An O atom (bonded to 4 In; 2.44 Å from the defect) at an O vacancy holding two H (charge 0; as two H on metals; the missing O was bonded to 3 In and 1 Ga; nearest metals In at 2.2 Å, In at 2.2 Å, In at 2.2 Å, Ga at 2.3 Å and In at 3.1 Å) in amorphous In-Ga-Zn-O (In:Ga:Zn = 4:1:1) was studied in r2SCAN (remark: not checked against measurements; a learned potential made the glass; with the core hole its sign may differ), where its O 1s binding energy shift without final-state effects, relative to the O average in the defect-free film equals -0.08 eV and its initial-state O 1s core-level binding energy shift relative to the same atom in the defect-free structure equals 0.01 eV.
Mo(110) with adsorbed Al(CH3)3Br was studied in rev-vdW-DF2 (remark: an adsorbate has partly split; a pose with a barely broken bond is lower; some starts fell apart, so it may be short-lived), where its minimum adsorbate–surface Br–Mo distance equals 2.67 angstrom, its minimum adsorbate–surface C–Mo distance equals 2.66 angstrom, its adsorbate Al–Br bond length equals 2.90 angstrom and its maximum Al-C bond length within the adsorbate equals 2.00 angstrom.
The reaction Ru(EtCp)* + H2 → RuH* + EtCpH on amorphous Si3N4 with 4.3 NH2 and 4.3 NH per nm², carrying the product of N-H* + Ru(EtCp)(dmpd) → N-Ru(EtCp)* + Hdmpd (1.16 nm² supercell) was studied in rev-vdW-DF2//r²SCAN+rVV10 (remark: not checked against measurements; a lower path may exist; its edge-sharing tetrahedra may be unusually reactive; one patch of a glass that a learned potential made; the precursor's own reaction is doubtful; the reference surface relaxed to a lower form; the slab has a lower form; the surface rearranged as it relaxed), where its E_TS − E(separated reactants) equals 0.68 eV.
Within transition-state theory on r²SCAN+rVV10, tetrakis(ethylmethylamido)hafnium adsorbed on a full inhibitor layer of bis(dimethylamino)dimethylsilane (bound by SiMe2(NMe2)2 + H* → SiC4H12N* + C2H7N; 2.1 per nm²) on amorphous SiO2 film surface with an areal OH density of 4.1/nm² (lateral cell area 1.45 nm², under 10 Pa of gas) (remark: not checked against measurements; one patch of a glass that a learned potential made; the slab has a lower form; with estimated vibrations) is found to have a log10(equilibrium coverage) of the molecularly adsorbed species at 250 °C, as a fraction of sites and with reactions neglected of -9.9.